CuNiP in P-62m
functional: DFT (LDA)
remark: doubtful: it includes the strain energy of another functional's geometry
formation energy per atom: -0.1 eV/atom

Sr2TiN2I2 in I4/mmm, no. 139, under an applied pressure of 10 GPa
functional: DFT-PBEsol
a: 4.063 Å
lattice parameter c: 16.06 Å
crystallographic density D_x: 6.327 g cm⁻³
average nearest-neighbor distance ⟨d_NN⟩: 2.433 Å
average first-shell bond length around the I site: 2.913 Å

β-GaN
functional: HSEsol
calculated band-gap energy: 2.7 eV
experiment: band gap 3.3 eV (cubic)

LiGaVO4 in C2/c, no. 15
functional: PBE+U
a: 8.240 Å
lattice parameter b: 8.602 Å
lattice parameter c: 5.874 Å
cell angle beta (conventional cell): 134.4 °

KNaAl2Te4 in I422, no. 97
functional: DFT-r2SCAN
remark: without LO-TO splitting
highest-frequency Γ mode without LO–TO splitting: 343 cm⁻¹

MgZnO2 in P3m1, no. 156, ordering with P3m1 symmetry, 50% of pairs unlike
functional: optB88-vdW
calculated band-gap energy: 1.9 eV
experiment: Mg0.5Zn0.5O (alloy): band gap 4.5 eV (film)

NbW5 in Cmmm, no. 65, under an applied pressure of 3 GPa
functional: DFT-PBEsol
V/N: 16 Å³/atom

hexagonal Laves phase TaCr2, under an applied pressure of 20 GPa
functional: SevenNet-l3i5 (machine-learned potential)
lowest zone-centre optic mode frequency (negative when imaginary): 83.84 cm⁻¹

β-Sn3N4
functional: mBJ
electron effective mass: 0.17 mₑ

shandite-type Ni3Tl2S2
functional: SevenNet-l3i5 (machine-learned potential)
V/N: 18 Å³/atom

Pb2ZnN2 in I4/mmm, at 10 GPa
functional: DFT-HSE06
calculated band-gap energy: 0.0 eV

LaVO2S in P4/mmm, no. 123
functional: DFT-PBE
remark: not the ground state
formation energy per atom: -2.2 eV/atom